First-principles data

r2SCAN+SOC run on La2Ir3AgSb4 (P-4m2), Pt substituting for Ir (4-fold site), 1 in 12 (remark: doubtful: it includes the strain energy of another functional's geometry) finished: substitution energy = -1.04 eV
r²SCAN run on tetragonal AgGa3As2Se2 (P-4m2, #115), In substituting for Ga (next to 2 As and 2 Se), 1 in 12 finished: substitution energy = 0.13 eV
HSE06 run on triclinic Sc6P2As3Sb (P-1, #2), Te substituting for As (site 1 of 2), 1 in 9 (remark: doubtful: it includes the strain energy of another functional's geometry) finished: substitution energy = 0.45 eV
r2SCAN+D3(BJ) run on montebrasite (LiHAlPO5), Ge substituting for P, 1 in 4 finished: substitution energy = 5.69 eV
HSE06+D3(BJ) run on monoclinic Sn3PtS5Te3 (Cm, #8), Bi substituting for Sn (site 1 of 3), 1 in 6 finished: substitution energy = 1.03 eV
r²SCAN run on Mn2CoAl (F-43m), Pt substituting for Al, 1 in 8 (remark: doubtful) finished: substitution energy = 0.61 eV
SG4 run on tetragonal PbTiO3 (P4mm), Si substituting for Pb, 1 in 8 finished: substitution energy = 0.43 eV
MS1 run on CrB-type ScSi (Cmcm), Ru substituting for Si, 1 in 14 (remark: doubtful: it includes the strain energy of another functional's geometry) finished: substitution energy = 1.05 eV
r²SCAN run on triclinic TaReS4 (P-1, #2), Br substituting for S (site 3 of 4), 1 in 24 (remark: doubtful: it includes the strain energy of another functional's geometry) finished: substitution energy = 0.05 eV
mBEEF run on tetragonal Ti2MnIr2NiAl2 (P-4m2, #115), Ru substituting for Ir (site 1 of 2), 1 in 8 (remark: doubtful: it includes the strain energy of another functional's geometry) finished: substitution energy = 0.78 eV
r²SCAN run on chalcopyrite CuGaS2, Sn substituting for Ga, 1 in 8 finished: substitution energy = 2.11 eV
rSCAN run on tetragonal Cs3ReO4 (I-42m, #121), Rb substituting for Cs (site 1 of 2), 1 in 12 (remark: doubtful: it includes the strain energy of another functional's geometry) finished: substitution energy = 0.10 eV